DFT results

Formula  Symmetry  System  Method  Remark  Result
orthorhombic P (phosphorus)  No. 64  A17 type, a < c < b, [010] tensile loading with all other stress components relaxed  r2SCAN+rVV10  past the first instability in r2SCAN+rVV10  strain energy (at 7.5% tensile strain) 11.3 meV/atom; strain energy (at 10% tensile strain) 17.7 meV/atom; strain energy (at 12.5% tensile strain) 24.3 meV/atom; strain energy (at 15% tensile strain) 30.8 meV/atom
orthorhombic TiSi$_2$ (titanium disilicide)  No. 63  C49 phase (a < c < b setting), uniaxial tensile stress along [010], all other stress components relaxed  DFT (r2SCAN)  -  strain energy (at 26.2% tensile strain) 324.2 meV/atom; strain energy (at 27.5% tensile strain) 345.7 meV/atom
hexagonal ZnO (zinc oxide)  No. 186  wurtzite phase, (10$\bar{1}$0) biaxial tension, equal in-plane strains, zero stress normal to the plane  DFT (r2SCAN)  -  strain energy (at 12% biaxial strain) 199.3 meV/atom
cubic LiF (lithium fluoride)  No. 225  under (111)[11$\bar{2}$] shear, all other stress components relaxed  DFT (r2SCAN)  -  strain energy (at 1.4% shear strain) 0.3 meV/atom; strain energy (at 3.5% shear strain) 1.6 meV/atom; strain energy (at 7% shear strain) 6.6 meV/atom; strain energy (at 10.5% shear strain) 14.9 meV/atom; strain energy (at 14% shear strain) 26.1 meV/atom; strain energy (at 17.5% shear strain) 40.0 meV/atom
tetragonal In (indium)  No. 139  body-centered tetragonal, relaxed shear in the (011)[1$\bar{1}$1] system  DFT (r2SCAN)  in r2SCAN the structure is unstable, or nearly so, even before it's strained  strain energy (at 7.9% shear strain) 1.9 meV/atom; strain energy (at 8.8% shear strain) 2.2 meV/atom; strain energy (at 10.5% shear strain) 2.6 meV/atom
TiB2  P6/mmm  AlB2-type structure, in shear on (10-10) along [-12-10], other stresses relaxed  DFT (r2SCAN)  -  strain energy (at 1.4% shear strain) 1.6 meV/atom; strain energy (at 3.5% shear strain) 9.9 meV/atom; strain energy (at 7% shear strain) 39.6 meV/atom; strain energy (at 10.5% shear strain) 88.3 meV/atom; strain energy (at 14% shear strain) 155.1 meV/atom; strain energy (at 17.5% shear strain) 238.3 meV/atom
ZrB2  P6/mmm  AlB2-type structure, in tension along [2-1-10], other stresses relaxed  DFT (r2SCAN)  -  strain energy (at 1% tensile strain) 1.7 meV/atom; strain energy (at 2.5% tensile strain) 10.3 meV/atom; strain energy (at 5% tensile strain) 39.1 meV/atom; strain energy (at 7.5% tensile strain) 83.6 meV/atom; strain energy (at 10% tensile strain) 140.9 meV/atom
cubic AlN (aluminum nitride)  No. 216  [100] tensile deformation with full transverse and shear relaxation  DFT (r2SCAN)  -  strain energy (at 1% tensile strain) 0.6 meV/atom; strain energy (at 2.5% tensile strain) 4.2 meV/atom; strain energy (at 5% tensile strain) 17.4 meV/atom; strain energy (at 7.5% tensile strain) 40.8 meV/atom; strain energy (at 10% tensile strain) 74.8 meV/atom; strain energy (at 12.5% tensile strain) 120.1 meV/atom
tetragonal TiO$_2$ (titanium dioxide)  No. 141  anatase, uniaxial-stress tensile loading along [001]  DFT (r2SCAN)  -  strain energy (at 15% tensile strain) 80.7 meV/atom
tetragonal TiAl (titanium aluminide)  No. 123  L1_0 phase strained along the normal of (110) with the in-plane dimensions held fixed  DFT (r2SCAN)  -  strain energy (at 1.2% tensile strain) 1.5 meV/atom; strain energy (at 3% tensile strain) 9.1 meV/atom; strain energy (at 6% tensile strain) 33.5 meV/atom; strain energy (at 9% tensile strain) 69.7 meV/atom
NbN  Fm-3m  in compression along [110], other stresses relaxed  DFT (r2SCAN)  in r2SCAN the structure is unstable, or nearly so, even before it's strained  strain energy (at 0.8% compressive strain) 0.5 meV/atom; strain energy (at 2% compressive strain) 3.3 meV/atom; strain energy (at 4% compressive strain) 14.9 meV/atom; strain energy (at 5% compressive strain) 23.5 meV/atom; strain energy (at 6% compressive strain) 33.6 meV/atom; strain energy (at 6.5% compressive strain) 38.9 meV/atom
Ge (germanium)  No. 227  ordered alloy with B on 1 of 16 Ge sites, Ge$_{15}$B (F$\bar{4}$3m), uncharged cell, pure shear stress on (111) along [11$\bar{2}$], other stresses zero  DFT (r2SCAN)  -  strain energy (at 1.4% shear strain) 0.6 meV/atom; strain energy (at 3.5% shear strain) 3.5 meV/atom; strain energy (at 7% shear strain) 13.5 meV/atom; strain energy (at 10.5% shear strain) 29.5 meV/atom; strain energy (at 14% shear strain) 51.2 meV/atom; strain energy (at 17.5% shear strain) 77.7 meV/atom
cubic GaSb (gallium antimonide)  No. 216  [221] tensile deformation with full transverse and shear relaxation  DFT (r2SCAN)  -  strain energy (at 15% tensile strain) 144.8 meV/atom; strain energy (at 17.5% tensile strain) 185.2 meV/atom; strain energy (at 20% tensile strain) 226.2 meV/atom; strain energy (at 21.2% tensile strain) 246.6 meV/atom; strain energy (at 22.5% tensile strain) 266.1 meV/atom
W (tungsten)  No. 229  ordered alloy with Ti on 1 of 16 W sites, neutral W$_{15}$Ti supercell, space group Pm-3m, uniaxial tension along [100], transverse stresses relaxed  DFT (r2SCAN)  -  strain energy (at 15% tensile strain) 304.8 meV/atom; strain energy (at 16.4% tensile strain) 345.5 meV/atom; strain energy (at 17.5% tensile strain) 379.9 meV/atom; strain energy (at 18.8% tensile strain) 416.6 meV/atom; strain energy (at 20% tensile strain) 452.2 meV/atom
Mo  Im-3m  ordered alloy with Fe on 1 of 16 Mo sites, neutral Mo15Fe cell of symmetry Pm-3m, in tension along [100], other stresses relaxed  DFT (r2SCAN)  -  strain energy (at 1% tensile strain) 1.7 meV/atom; strain energy (at 2.5% tensile strain) 10.7 meV/atom; strain energy (at 5% tensile strain) 40.3 meV/atom; strain energy (at 7.5% tensile strain) 85.1 meV/atom; strain energy (at 10% tensile strain) 141.2 meV/atom; strain energy (at 11.2% tensile strain) 171.9 meV/atom
TaN  P-62m  ε-phase structure, in shear on (01-10) along [2-1-10], other stresses relaxed  DFT (r2SCAN)  -  strain energy (at 21% shear strain) 253.1 meV/atom; strain energy (at 24.5% shear strain) 336.3 meV/atom; strain energy (at 25.6% shear strain) 363.5 meV/atom; strain energy (at 28% shear strain) 420.2 meV/atom